Computed values

2H-molybdenum disulfide (P6_3/mmc, No. 194) by r²SCAN => temperature coefficient of the conduction band edge at 300 K (fixed lattice) -0.18 meV/K, ZPR_c at fixed lattice constants -38 meV, fixed-lattice ΔE_CBM(300 K) -70 meV
YTaO4 (P21/c) by r²SCAN => VBM shift per unit temperature at 300 K excluding lattice expansion 0.49 meV/K, fixed-lattice zero-point renormalisation of the valence band edge 314 meV, fixed-lattice ΔE_VBM(300 K) 397 meV
monoclinic LiTa3O8 (C2/c, No. 15) by r²SCAN => temperature coefficient of the conduction band edge at 300 K (fixed lattice) -0.12 meV/K, ZPR_c at fixed lattice constants -216 meV, fixed-lattice ΔE_CBM(300 K) -231 meV
half-Heusler YNiBi by r²SCAN => temperature coefficient of the conduction band edge at 300 K (fixed lattice) -0.10 meV/K, ZPR_c at fixed lattice constants -12 meV, fixed-lattice ΔE_CBM(300 K) -34 meV
triclinic NaYP2S6 (P-1, No. 2) by r²SCAN => VBM shift per unit temperature at 300 K excluding lattice expansion 0.49 meV/K, fixed-lattice zero-point renormalisation of the valence band edge 124 meV, fixed-lattice ΔE_VBM(300 K) 225 meV
Zn2GeSiP4 (I-4) by r²SCAN => VBM shift per unit temperature at 300 K excluding lattice expansion 0.10 meV/K, fixed-lattice zero-point renormalisation of the valence band edge 25 meV, fixed-lattice ΔE_VBM(300 K) 42 meV
bulk Janus 3R-molybdenum sulfide selenide by r²SCAN => VBM shift per unit temperature at 300 K excluding lattice expansion 0.00 meV/K, fixed-lattice zero-point renormalisation of the valence band edge 3 meV, fixed-lattice ΔE_VBM(300 K) 3 meV
rhombohedral ordered ZnSe0.5S0.5 (R3m, No. 160) by r²SCAN => VBM shift per unit temperature at 300 K excluding lattice expansion 0.20 meV/K, fixed-lattice zero-point renormalisation of the valence band edge 44 meV, fixed-lattice ΔE_VBM(300 K) 85 meV
tetragonal Ag2CdSiS4 (I-42m, No. 121) by r²SCAN => temperature coefficient of the conduction band edge at 300 K (fixed lattice) -0.09 meV/K, ZPR_c at fixed lattice constants -38 meV, fixed-lattice ΔE_CBM(300 K) -50 meV
Hf3GeO8 (I-42m) by r²SCAN => temperature coefficient of the conduction band edge at 300 K (fixed lattice) -0.45 meV/K, ZPR_c at fixed lattice constants -260 meV, fixed-lattice ΔE_CBM(300 K) -334 meV
calcite-type scandium borate by r²SCAN => VBM shift per unit temperature at 300 K excluding lattice expansion 0.41 meV/K, fixed-lattice zero-point renormalisation of the valence band edge 379 meV, fixed-lattice ΔE_VBM(300 K) 438 meV
chalcopyrite CuBS2 by r²SCAN => temperature coefficient of the conduction band edge at 300 K (fixed lattice) -0.19 meV/K, ZPR_c at fixed lattice constants -75 meV, fixed-lattice ΔE_CBM(300 K) -108 meV
tetragonal AgMg2InTe4 (I-42m, No. 121) by r²SCAN => VBM shift per unit temperature at 300 K excluding lattice expansion 0.22 meV/K, fixed-lattice zero-point renormalisation of the valence band edge 30 meV, fixed-lattice ΔE_VBM(300 K) 82 meV
orthorhombic Ag2GeS3 (Cmc2_1, No. 36) by r²SCAN => VBM shift per unit temperature at 300 K excluding lattice expansion -0.08 meV/K, fixed-lattice zero-point renormalisation of the valence band edge 37 meV, fixed-lattice ΔE_VBM(300 K) 3 meV
trigonal ordered Ga0.5Al0.5N (P3m1, No. 156) by r²SCAN => temperature coefficient of the conduction band edge at 300 K (fixed lattice) -0.19 meV/K, ZPR_c at fixed lattice constants -120 meV, fixed-lattice ΔE_CBM(300 K) -150 meV
orthorhombic PbSbO2I (Cmcm, No. 63) by r²SCAN => VBM shift per unit temperature at 300 K excluding lattice expansion 0.33 meV/K, fixed-lattice zero-point renormalisation of the valence band edge 119 meV, fixed-lattice ΔE_VBM(300 K) 182 meV